Calculated properties

Calculations on the interstitial H2 molecule in InGaZnO4 (amorphous, low density, 5.53 g/cm³) with HSE06 (relaxed in HSE06) (remark: a learned potential made the glass; not checked against measurements) yield a standard deviation over sites beside voids of the lowest single-hop barrier (charge 0, H2 moves to another place) of 0.26 eV and a standard deviation over sites beside voids of the lowest single-hop barrier (charge 0, from H2 to one H on metal and a hydroxyl) of 0.23 eV.
With r²SCAN, we obtain for the molecular H2 interstitial defect in amorphous InZnO (In/Zn = 1/1) (remark: a learned potential made the glass; not checked against measurements) a standard deviation over sites beside voids of the lowest single-hop barrier (charge 0, from H2 to one H on metal and a hydroxyl) of 0.18 eV and a standard deviation over sites beside voids of the lowest single-hop barrier (charge 0, H2 moves to another place) of 0.34 eV.